{"compound": "tetragonal Ag2Co6CuIrAl6", "space_group": "I4mm, no. 107", "method": "r²SCAN", "net magnetic moment μ [μ_B/atom]": 0.58}
{"compound": "orthorhombic EuH2(001)", "space_group": "Pnma, no. 62", "system": "13.8-Å-thick slab", "method": "GGA-PBEsol", "net magnetic moment μ [μ_B/atom]": 2.33}
{"compound": "IrCo2NiGa4", "space_group": "R-3m", "method": "r²SCAN", "net magnetic moment μ [μ_B/atom]": 0.27}
{"compound": "orthorhombic FePtMn2Ni4", "space_group": "Amm2, no. 38", "method": "GGA-PBEsol", "net magnetic moment μ [μ_B/atom]": 1.51}
{"compound": "monoclinic Ca2MnBiO6(010)", "space_group": "C2/m, no. 12", "system": "8.3-Å-thick slab", "method": "r²SCAN", "remark": "not the ground state", "net magnetic moment μ [μ_B/atom]": 0.27}
{"compound": "orthorhombic AgCuF3(001)", "space_group": "Pnma, no. 62", "system": "8.3-Å-thick slab", "method": "HSE", "remark": "doubtful", "net magnetic moment μ [μ_B/atom]": 0.20}
{"compound": "FeNi5", "space_group": "P4/mmm", "method": "HSEsol", "net magnetic moment μ [μ_B/atom]": 1.14}
{"compound": "orthorhombic SmCoGe", "space_group": "Pnma, no. 62", "method": "r²SCAN", "remark": "doubtful", "net magnetic moment μ [μ_B/atom]": 1.61}